Mg7Se5Te2 in R3m (uniaxially strained by +2% along [11-20], zero transverse strain) was studied in r²SCAN, where its mean electron effective mass equals 0.21 electron masses.
Within rVV10, C4H7BrINS2 in Cc (-1.5% [100] uniaxial strain) is found to have a mean electron effective mass of 7.19 electron masses.
MgAu2SnS4 in P-42m was studied in HSE06, where its mean electron effective mass equals 0.13 electron masses.
SrMgSn2O6 in R3 was studied in MS1, where its mean electron effective mass equals 0.31 electron masses.
Cd2ScBiO6 in R3 was studied in r²SCAN, where its mean electron effective mass equals 0.28 electron masses.
Within r²SCAN, PbSb2O6 in P-31m is found to have a mean electron effective mass of 0.41 electron masses.
Within HSE06, InGaSTe in Ima2 (at a pressure of 4.5 GPa) (remark: doubtful: the gap is so narrow that the bands may be inverted) is found to have a mean electron effective mass of 0.29 electron masses.
C16H10ZnN4O2 in P-1 (at 6 GPa) was studied in r²SCAN (remark: doubtful), where its mean electron effective mass equals 4.73 electron masses.
PtS2 in P63mc was studied in rev-vdW-DF2, where its mean electron effective mass equals 0.29 electron masses.
Within rVV10, C5H11NO2 in P21/c (at 2 GPa) (remark: doubtful: two programs disagree under rVV10) is found to have a mean electron effective mass of 3.33 electron masses.
Within r²SCAN, Rb2AlGaS4 in C2 (remark: doubtful: this method may have relaxed the cell to another structure than the given one) is found to have a mean electron effective mass of 0.40 electron masses.
orthorhombic BeSiN2 in Pna21 (-0.75% biaxial strain in the (001) plane) was studied in PBEsol, where its mean electron effective mass equals 0.47 electron masses.
CaIn2BaCl6 in R3 (using the CaIn2PbCl6 cell parameters) was studied in AM05, where its mean electron effective mass equals 1.03 electron masses.
Within r2SCAN+D3(BJ), Ne in Im-3m is found to have a mean electron effective mass of 0.76 electron masses. When Ne (solid, Fm-3m) is measured, the electron mass is 0.5 m_e (from Wannier series of CH3I impurity, impurity exciton spectra).
Within r2SCAN-L, C2H6N10S2 in P-1 is found to have a mean electron effective mass of 2.93 electron masses.
Sr2TaNbN2O4 in P4bm was studied in r²SCAN (remark: doubtful), where its mean electron effective mass equals 0.58 electron masses.